Formula; Space group; Case; Method; Remark; Top optical phonon [cm⁻¹]
Pb3SnO; Pm-3m; -; r2SCAN; without LO-TO splitting; 70
HgNi; Pm3̄m, cubic; -; vdW-DF3-opt2; without LO-TO splitting; 178
LaCu₄In; F4̄3m, cubic; -; PET-OMat-S (machine-learned potential); without LO-TO splitting; 214
AlHfPtPd; F4̄3m, cubic; -; PBEsol; without LO-TO splitting; 236
Hf₂TaVC₄; I4/mmm, tetragonal; -; PBEsol; without LO-TO splitting; 727
BaAlGaB₂O₇; R3, rhombohedral; under uniaxial strain of +2.4% in the [112̄0] direction; r2SCAN; without LO-TO splitting; 1298
tetraarsenic pentasulfide; P2₁/m, monoclinic; -; r²SCAN+D3(BJ); without LO-TO splitting; 382
Zr₂Mo₃Al; R3̄m, rhombohedral; -; SevenNet-0 (machine-learned potential); without LO-TO splitting; 335
NbPdGe; P63mc; -; PET-MAD-S 1.6 (machine-learned potential); without LO-TO splitting; 236
KMgRhCl₆; P312, trigonal; -; PET-OMAD-S (machine-learned potential); without LO-TO splitting; 331
Li₂NaTaS₄; P4̄2m, tetragonal; ε_biax = +3% in the (001) plane; PBEsol; without LO-TO splitting; 437
PbGe₈Si₃; P3m1, trigonal; -; r2SCAN; without LO-TO splitting; 390
ScZrGe₄; F4̄3m, cubic; -; LDA; without LO-TO splitting; 238
MnNb; Pm-3m; -; r2SCAN; without LO-TO splitting; 244
titanium orthosilicate; Cmmm, orthorhombic; -; PBEsol; without LO-TO splitting; 849
MgPd₃Pt₂; P3̄m1, trigonal; -; HSE06; without LO-TO splitting; 258